r2SCAN+U+rVV10 shifted to the HSE06 gap run on RbSrTiBr₆ (space group Cc) finished: RI (long-wavelength limit) = 1.88, electronic part of the relative permittivity (ε_el) = 3.53, index of refraction at 589 nm = 1.94, optical anisotropy Δn in the long-wavelength limit = 0.036, optical birefringence at 589 nm = 0.044, threshold energy for direct absorption of 1 per micrometer = 2.73 eV
r2SCAN shifted to the HSE06 gap run on NaRa3RuO6 (space group R-3c) finished: RI (long-wavelength limit) = 2.14, electronic part of the relative permittivity (ε_el) = 4.58, index of refraction at 589 nm = 2.25, optical anisotropy Δn in the long-wavelength limit = 0.001, optical birefringence at 589 nm = 0.001, constringence = 9.9